Calculated properties

[r²SCAN] Mg2Au4AlSn (space group R-3m): elastic tensor component C11 = 143 GPa, elastic tensor component C12 = 85.1 GPa, elastic tensor component C13 = 71.7 GPa, elastic tensor component C33 = 104 GPa, elastic tensor component C44 = 12.0 GPa, elastic tensor component C14 = -15.0 GPa
[r²SCAN] hafnium titanium palladium arsenide (Hf2TiPd4As4) (space group Pm): elastic tensor component C46 = 1.1 GPa
[r²SCAN] intermetallic VNi2Pd (space group I4/mmm): net spin moment = 0.00 μ_B/atom
[r²SCAN] intermetallic Ta2NbW (space group P4/mmm): electric field gradient (EFG) Vzz at tantalum nuclei = 1.58 ×10²¹ V/m², (Vxx − Vyy)/Vzz at the Ta site = 0.00, Ta NQCC (absolute value) = 121 MHz, frequency of the uppermost Ta NQR line = 26.0 MHz, electric field gradient (EFG) Vzz at niobium nuclei = -0.45 ×10²¹ V/m², (Vxx − Vyy)/Vzz at the Nb site = 0.00
[r²SCAN] intermetallic Mn2Pd3Pt7 (space group Fmmm): 3d orbital population per Mn atom (occupied states) = 5.4, centre of gravity of the occupied Mn 3d states with respect to the Fermi energy = -3.01 eV, 4d orbital population per Pd atom (occupied states) = 9.3, centre of gravity of the occupied Pd 4d states with respect to the Fermi energy = -2.92 eV, 5d orbital population per Pt atom (occupied states) = 9.0, centre of gravity of the occupied Pt 5d states with respect to the Fermi energy = -3.23 eV
[r2SCAN shifted to the HSE06 gap] Rb2SbF5 (rubidium pentafluoroantimonate(III)) (space group Cmcm): refractive index na at 589 nm = 1.60, refractive index along the b axis at 589 nm = 1.54, refractive index along the c axis at 589 nm = 1.59
[r2SCAN+U] LiFe(AsO4)(CO3) (space group P1): theoretical smallest direct gap = 0.48 eV
[r2SCAN+rVV10] cesium scandium zirconium telluride (Cs2Sc2ZrTe6) (space group C2/m): first-neighbor distance r(Zr–Te) = 2.91 Å, first-neighbor distance r(Sc–Te) = 2.93 Å, first-neighbor distance r(Cs–Te) = 3.75 Å
[r²SCAN] intermetallic NbWMo3 (space group C2/m): absorption cross section per unit volume of a small sphere in water from 400 to 700 nm = 10 μm²/μm³, absorption cross section per unit volume of a small sphere in water from 700 to 1350 nm = 4.0 μm²/μm³
[r²SCAN] BaS3O9 (space group P21): hole mass along an axis tilted 4° from [101] = 31 mₑ, effective hole mass parallel to b = 33 mₑ
[r2SCAN+rVV10] TlPbH2Cl8 (space group P-1): atomic volume = 25.6 Å³ per atom
[r²SCAN] CsPb2IF4 (space group P4/mmm): r2SCAN gap without SOC = 2.68 eV
[r2SCAN+rVV10] intermetallic Au3In2Bi2 (space group C2/m): plasma frequency = 5.65 eV, root-mean-square Fermi velocity = 9.15 ×10⁵ m/s, ρ0λ product = 14.9 ×10⁻¹⁶ Ω m², min. plasma freq. = 4.29 eV, highest plasma frequency ωp in any direction = 6.45 eV, ρ0λ along the best axis = 12.1 ×10⁻¹⁶ Ω m²
[r²SCAN] intermetallic YSc3Mg3 (space group P63/m): elastic tensor component C11 = 76.8 GPa, elastic tensor component C12 = 40.2 GPa, elastic tensor component C13 = 24.1 GPa, elastic tensor component C33 = 95.1 GPa, elastic tensor component C44 = 25.7 GPa
[r2SCAN+rVV10] Ca3LaSb3 (space group P213): average Bader charge of Ca = 1.39 e, average Bader charge of La = 1.51 e, average Bader charge of Sb = -1.90 e
[r²SCAN] intermetallic HfWCr (space group Imma): maximum spin moment within an atomic sphere = 1.10 μB, mean spin-splitting energy over the uppermost 1 eV of the occupied bands = 0.146 eV, average spin splitting in the lowest 1 eV of unoccupied states = 0.089 eV, maximum current spin polarization = 10 %
[r²SCAN] intermetallic Mg2Rh3In2 (space group R-3m): hyperbolic bandwidth = 0.00 eV, mean imaginary dielectric constant ε₂ due to interband transitions at wavelengths of 800 to 2500 nm = 32
[r²SCAN] intermetallic SrYGa3 (space group Cmcm): absorption cross section per unit volume of a small sphere in water from 400 to 700 nm = 18 μm²/μm³, absorption cross section per unit volume of a small sphere in water from 700 to 1350 nm = 6.6 μm²/μm³
[r²SCAN] hafnium zirconium silicide (HfZrSi2) (space group Pmn21): unscreened Drude plasma energy = 2.88 eV, ħω of the lowest plasmon = 18.43 eV, total solar absorptance of an opaque surface = 45 %, daylight transmission at 10 nm thickness = 27 %, hyperbolic bandwidth = 0.00 eV, mean imaginary dielectric constant ε₂ due to interband transitions at wavelengths of 800 to 2500 nm = 40
[r2SCAN+U] magnesium manganese oxide (MgMnO4) (space group C2221): absorption cross section per unit volume of a small sphere in water from 400 to 700 nm = 7.5 μm²/μm³, absorption cross section per unit volume of a small sphere in water from 700 to 1350 nm = 0.93 μm²/μm³
[r2SCAN+rVV10] C20H31N8O11V3Zn2 (space group P1): net spin moment = 0.00 μ_B/atom
[r²SCAN] Y2BiO2 (space group I4/mmm): 4d orbital population per Y atom (occupied states) = 1.4, centre of gravity of the occupied Y 4d states with respect to the Fermi energy = -4.52 eV, 6s orbital population per Bi atom (occupied states) = 1.8, centre of gravity of the occupied Bi 6s states with respect to the Fermi energy = -10.66 eV, 6p orbital population per Bi atom (occupied states) = 3.8, centre of gravity of the occupied Bi 6p states with respect to the Fermi energy = -2.03 eV
[r2SCAN+rVV10] Bi2SbAs (space group R3m): average Bader charge of Bi = 0.37 e, average Bader charge of Sb = -0.22 e, average Bader charge of As = -0.52 e
[r²SCAN] potassium rhodium iridium selenide (K4RhIr3Se8) (space group R-3m): atomic volume = 22.9 Å³ per atom